Simulation summary

Within HSE06, the (11-20) surface of FrRuF6 in R-3m (12.2 Å film) is found to have a specific surface energy of 0.07 J/m2. a monoclinic NiS₄V₂(010) slab in C2/m (6.3 Å film) was studied in HSE06 (remark: doubtful: it includes the strain energy of another functional's geometry), where its specific surface energy equals 0.67 J/m2. a rhombohedral C₂Nb₃(0001) slab in R3̄c (10.0 Å film) was studied in PET-OMat-S (machine-learned potential), where its specific surface energy equals 2.97 J/m2. Within optB86b-vdW, a hexagonal Cu₃Ti(0001) slab in P6₃/mmc (8.3 Å film) (remark: doubtful: it includes the strain energy of another functional's geometry) is found to have a specific surface energy of 1.96 J/m2.